Computed values

Q: What does LAK on r²SCAN geometries give for an H atom (neighbours Zn at 1.76 Å (which has 4 O); nearest O at 2.49 and 2.56 Å) with the most spin in its sphere at interstitial H (charge 0; as H on metal; nearest metals Zn at 1.8 Å, In at 2.7 Å, In at 3.0 Å, Zn at 3.4 Å and Zn at 3.5 Å) in low-density amorphous InGaZnO4 (5.24 g/cm³) (remark: a learned potential made the glass; this form is never the stable one in HSE06)?
A: The isotropic hyperfine coupling a_iso(¹H) is 1067 MHz, the ¹H hyperfine interaction along the principal axis of weakest coupling is 1065 MHz, the middle eigenvalue of the ¹H hyperfine matrix (ordered by magnitude) is 1067 MHz and the ¹H HFCC (largest-magnitude principal component) is 1069 MHz.